Simulation summary

crystal  symmetry  system  method  remark  DFT-RPBE ΔΔE_ads(H − N) [eV]
NbW  No. 65  -  RPBE  +0.82 eV on another face  1.04
Ti2Ge  No. 140  slab: large  RPBE  +1.66 eV on another face  2.023